First-principles data

We ran DFT-PBEsol on trigonal ordered Ge0.625Si0.375 (P3m1) (uniaxially strained by -2.4% along [11-20]) and found that its average strain perpendicular to the loading direction is 0.514 %.
When rhombohedral lithium iron niobium oxide (Li3Fe3NbO8) (R-3m) (uniaxially strained by +1.5% along [0001]) is calculated with DFT-PBE, the average strain perpendicular to the loading direction is -0.171 %.
We ran DFT-PBEsol on trigonal AlGaNAs (P3m1) (uniaxially strained by +3% along [1-100]) and found that its average strain perpendicular to the loading direction is -0.984 %.
When hexagonal hafnium manganese germanide (HfMnGe) (P-62m) (uniaxially strained by +0.75% along [0001]) is calculated with DFT-PBEsol, the average strain perpendicular to the loading direction is -0.297 %.
We ran DFT-PBEsol on rhombohedral LaNi3 intermetallic (R-3m) (uniaxially strained by +2% along [1-100]) and found that its average strain perpendicular to the loading direction is -0.696 %.
We ran DFT-PBEsol on trigonal ordered In0.5Ga0.5Sb (P3m1) (uniaxially strained by +2% along [11-20]) and found that its average strain perpendicular to the loading direction is -0.514 %.
When rhombohedral lithium bismuth chloride (LiBiCl6) (R-3) (uniaxially strained by +2% along [0001]) is calculated with DFT-PBEsol, the average strain perpendicular to the loading direction is -0.733 %.
When trigonal tungsten titanium rhenium sulfide (W2TiReS8) (P3m1) (uniaxially strained by +2% along [11-20]) is calculated with PBE+D3(BJ), the average strain perpendicular to the loading direction is -0.463 %.
We ran DFT (r2SCAN) on trigonal Li13Sn5 intermetallic (P-3m1) (uniaxially strained by +0.8% along [1-100]) and found that its average strain perpendicular to the loading direction is -0.109 %.
When trigonal gallium aluminum antimonide (GaAl2Sb3) (P3m1) (uniaxially strained by -1.2% along [0001]) is calculated with DFT-PBE, the average strain perpendicular to the loading direction is 0.239 %.
When CaPbTi2O6 (P4mm) (+2.4% uniaxial strain along [110]) is calculated with DFT-PBEsol, the average strain perpendicular to the loading direction is -0.991 %.
When CuPt-ordered In2PAs (R3m) (-0.5% uniaxial strain along [0001]) is calculated with DFT-PBEsol, the average strain perpendicular to the loading direction is 0.113 %.
We ran DFT-PBEsol on trigonal ordered Mg0.375Cd0.625 (P3m1) (uniaxially strained by +1.5% along [1-100]) and found that its average strain perpendicular to the loading direction is -0.450 %.
We ran DFT-PBEsol on hexagonal ordered Si0.25Ge0.75 (P-6m2) (uniaxially strained by +2% along [1-100]) and found that its average strain perpendicular to the loading direction is -0.400 %.
When hexagonal Ni6BSi2 (P-62m) (uniaxially strained by +0.8% along [0001]) is calculated with DFT-PBEsol, the average strain perpendicular to the loading direction is -0.310 %.
We ran DFT-PBEsol on OsTcO6 (P4/mmm) (+1.5% uniaxial strain along [001]) and found that its average strain perpendicular to the loading direction is -0.138 %.